DFT results

r²SCAN run on NiRuP in P-62m (remark: the magnetic order is undecided) finished: magnetic moment = 0.00 μB per atom
r²SCAN+U run on orthorhombic CrMo2NbO10 in Pmc21 finished: volume = 17.0 Å³ per atom
r²SCAN+rVV10 run on monoclinic Be6Mg2Se5Te3 in Pm finished: magnetic moment = 0.00 μB per atom
HSE run on monoclinic Al3GaO6 in Pc finished: volume = 8.8 Å³ per atom
HSE run on hexagonal Ba5I2O9Ru2 in P63/mmc finished: calculated least direct gap = 2.83 eV
r²SCAN+rVV10 run on monoclinic RuSiTe in P21/c finished: volume = 19.0 Å³ per atom
r²SCAN run on monoclinic As8GaGe7Nb5Ta3 in Pm finished: formation energy = -0.48 eV per atom
r²SCAN run on monoclinic AlF32Ga6In8Mo in P2/m finished: density = 4.50 g/cm³, energy above competing phases = 60 meV/atom, cohesive energy = 4.11 eV/atom
HSE run on MgZnSi2As4 in I-4 finished: complexity factor of the holes in HSE06 = 0.9, hole mass in HSE06, in the lightest direction = 0.28 mₑ, hole mass in HSE06, in the heaviest direction = 0.48 mₑ, least vertical distance from the holes' band to the next, near its edge, in HSE06 = 0.09 eV, assured complexity factor of the holes in HSE06 = 0.9, assured density-of-states mass of the holes in HSE06 = 0.36 mₑ
r²SCAN+U+rVV10 run on monoclinic Co2H3O7Tc in P21/m (remark: the magnetic order is undecided) finished: magnetic moment = 0.46 μB per atom
r²SCAN run on hexagonal PtSi in P63/mmc finished: shear modulus = 63 GPa, Young's modulus = 170 GPa
r²SCAN+rVV10 run on orthorhombic BaLaPdPt in Pmmn finished: surface energy of the lowest termination of the easiest face = 0.38 J/m², work function of the lowest termination of the easiest face = 1.96 eV